- Ag grown pseudomorphically on Nb(110): RPBE (remark: the same calculation in r2SCAN+rVV10 missed its lab check on wetting) energy per atom to add monolayer 1 from the unstrained bulk metal (negative if it wets) -0.42 eV, energy per atom to add monolayer 2 from the unstrained bulk metal -0.07 eV, energy per atom to add monolayer 3 from the unstrained bulk metal 0.04 eV, change in surface energy from the first monolayer, against the bulk metal -0.85 J/m², binding energy per atom of the first monolayer against free atoms (positive if bound) 2.43 eV, energy per atom to bury the first monolayer under the substrate's top layer 1.20 eV
- W grown pseudomorphically on Pd(100): rev-vdW-DF2 (remark: the same calculation in r2SCAN+rVV10 missed its lab check on wetting) energy per atom to add monolayer 1 from the unstrained bulk metal (negative if it wets) 1.03 eV, energy per atom to add monolayer 2 from the unstrained bulk metal 0.01 eV, energy per atom to add monolayer 3 from the unstrained bulk metal 0.48 eV, change in surface energy from the first monolayer, against the bulk metal 2.16 J/m², binding energy per atom of the first monolayer against free atoms (positive if bound) 7.70 eV, energy per atom to bury the first monolayer under the substrate's top layer -1.45 eV
- Fe grown pseudomorphically on Pd(111): PBEsol (remark: the same calculation in r2SCAN+rVV10 missed its lab check on wetting) energy per atom to add monolayer 1 from the unstrained bulk metal (negative if it wets) 0.44 eV, change in surface energy from the first monolayer, against the bulk metal 1.08 J/m², binding energy per atom of the first monolayer against free atoms (positive if bound) 5.22 eV, energy per atom to bury the first monolayer under the substrate's top layer -0.74 eV
- Os grown pseudomorphically on Al(111): r2SCAN+rVV10 (remark: this method missed its lab check on wetting) energy per atom to add monolayer 1 from the unstrained bulk metal (negative if it wets) 0.84 eV, energy per atom to add monolayer 2 from the unstrained bulk metal 0.31 eV, energy per atom to add monolayer 3 from the unstrained bulk metal -0.16 eV, change in surface energy from the first monolayer, against the bulk metal 1.95 J/m², binding energy per atom of the first monolayer against free atoms (positive if bound) 7.72 eV, energy per atom to bury the first monolayer under the substrate's top layer -1.19 eV
- Fe grown pseudomorphically on Au(110): r2SCAN+rVV10 (remark: this method missed its lab check on wetting; includes a change of the substrate itself; a form with a torn or sheared substrate is lower) energy per atom to add monolayer 1 from the unstrained bulk metal (negative if it wets) 0.74 eV, change in surface energy from the first monolayer, against the bulk metal 1.00 J/m², binding energy per atom of the first monolayer against free atoms (positive if bound) 4.14 eV, energy per atom to bury the first monolayer under the substrate's top layer -0.20 eV
- Ni grown pseudomorphically on Rh(111): r2SCAN+rVV10 (remark: this method missed its lab check on wetting; the slab's magnetism may be an artefact) energy per atom to add monolayer 1 from the unstrained bulk metal (negative if it wets) 0.11 eV, energy per atom to add monolayer 2 from the unstrained bulk metal 0.11 eV, energy per atom to add monolayer 3 from the unstrained bulk metal 0.21 eV, change in surface energy from the first monolayer, against the bulk metal 0.28 J/m², binding energy per atom of the first monolayer against free atoms (positive if bound) 4.74 eV, energy per atom to bury the first monolayer under the substrate's top layer -0.13 eV
- Fe grown pseudomorphically on V(110): PBEsol (remark: the same calculation in r2SCAN+rVV10 missed its lab check on wetting) energy per atom to add monolayer 1 from the unstrained bulk metal (negative if it wets) -0.11 eV, energy per atom to add monolayer 2 from the unstrained bulk metal 0.07 eV, energy per atom to add monolayer 3 from the unstrained bulk metal 0.11 eV, change in surface energy from the first monolayer, against the bulk metal -0.27 J/m², binding energy per atom of the first monolayer against free atoms (positive if bound) 5.76 eV, energy per atom to bury the first monolayer under the substrate's top layer 0.00 eV
- Co grown pseudomorphically on Rh(100): PBEsol (remark: the same calculation in r2SCAN+rVV10 missed its lab check on wetting) energy per atom to add monolayer 1 from the unstrained bulk metal (negative if it wets) 0.21 eV, energy per atom to add monolayer 2 from the unstrained bulk metal 0.04 eV, energy per atom to add monolayer 3 from the unstrained bulk metal 0.10 eV, change in surface energy from the first monolayer, against the bulk metal 0.47 J/m², binding energy per atom of the first monolayer against free atoms (positive if bound) 5.61 eV, energy per atom to bury the first monolayer under the substrate's top layer -0.07 eV
- pseudomorphic Ir on bare MgO(100): rev-vdW-DF2 (remark: the same calculation in r2SCAN+rVV10 missed its lab check on wetting) energy per atom to add monolayer 1 from the unstrained bulk metal (negative if it wets) 3.35 eV, energy per atom to add monolayer 2 from the unstrained bulk metal -0.28 eV, energy per atom to add monolayer 3 from the unstrained bulk metal 0.23 eV, change in surface energy from the first monolayer, against the bulk metal 6.09 J/m², binding energy per atom of the first monolayer against free atoms (positive if bound) 4.36 eV
- W grown pseudomorphically on Ag(111): PBEsol (remark: the same calculation in r2SCAN+rVV10 missed its lab check on wetting) energy per atom to add monolayer 1 from the unstrained bulk metal (negative if it wets) 2.03 eV, energy per atom to add monolayer 2 from the unstrained bulk metal -0.04 eV, energy per atom to add monolayer 3 from the unstrained bulk metal 0.44 eV, change in surface energy from the first monolayer, against the bulk metal 4.56 J/m², binding energy per atom of the first monolayer against free atoms (positive if bound) 7.12 eV, energy per atom to bury the first monolayer under the substrate's top layer -0.52 eV
- Co grown pseudomorphically on Ir(110): r2SCAN+rVV10 (remark: this method missed its lab check on wetting; the reference is hcp Co, though this method puts fcc lower) energy per atom to add monolayer 1 from the unstrained bulk metal (negative if it wets) -0.54 eV, energy per atom to add monolayer 2 from the unstrained bulk metal 0.33 eV, change in surface energy from the first monolayer, against the bulk metal -0.84 J/m²
- pseudomorphic Au on Ag(110): RPBE (remark: the same calculation in r2SCAN+rVV10 missed its lab check on wetting) energy per atom to add monolayer 1 from the unstrained bulk metal (negative if it wets) -0.12 eV, energy per atom to add monolayer 2 from the unstrained bulk metal 0.00 eV, energy per atom to add monolayer 3 from the unstrained bulk metal 0.03 eV, change in surface energy from the first monolayer, against the bulk metal -0.15 J/m², binding energy per atom of the first monolayer against free atoms (positive if bound) 2.58 eV, energy per atom to bury the first monolayer under the substrate's top layer -0.05 eV